Computed values

Fr2Al2Sb2O7 (P-3m1) | DFT-r2SCAN | density of states effective mass for electrons: 1.3 m_0 | N_c at 300 K: 3.9e+19 per cm³ | energy separation to the next conduction band: 1.13 eV | valence-band hole effective mass: 10 m_0 | valence-band density-of-states effective mass: 21 m_0 | effective density of states at the valence band edge at 300 K: 2.4e+21 per cm³
LaVSn3 (P6_3/mmc) | DFT-r2SCAN | occupation n_5d per La atom: 2.1 | DOS-weighted average of E − E_F over occupied La 5d states: -2.80 eV | occupation n_4f per La atom: 0.2 | DOS-weighted average of E − E_F over occupied La 4f states: -1.29 eV | occupation n_3d per V atom: 4.0 | DOS-weighted average of E − E_F over occupied V 3d states: -1.44 eV
Pb5SnBr12 (C2/m) | r²SCAN+rVV10 | E_f: -0.97 eV atom⁻¹
Ba8Pt3Ag2 (C2/m) | DFT-r2SCAN | elastic stiffness constant C46: 2.6 GPa
GaPO4 (C2221) | DFT-r2SCAN | effective electron mass in the b direction: 0.53 m_0 | m_e*[100]: 0.53 m_0 | m_e* along c: 0.54 m_0
SrCaCdP2 (Cmc2_1) | r²SCAN+rVV10 | mean Sr Bader volume: 20.3 Å³ | mean Ca Bader volume: 13.7 Å³ | mean Cd Bader volume: 21.1 Å³ | mean P Bader volume: 34.1 Å³
La6Ru2Sn (C2/m) | DFT-r2SCAN | occupation n_5d per La atom: 2.2 | DOS-weighted average of E − E_F over occupied La 5d states: -1.65 eV | occupation n_4f per La atom: 0.2 | DOS-weighted average of E − E_F over occupied La 4f states: -1.50 eV | occupation n_4d per Ru atom: 7.3 | DOS-weighted average of E − E_F over occupied Ru 4d states: -2.16 eV
CaAlF5 (P2_12_12_1) | DFT-r2SCAN | distance between the nearest aluminum and fluorine atoms: 1.75 Å | distance between the nearest calcium and fluorine atoms: 2.19 Å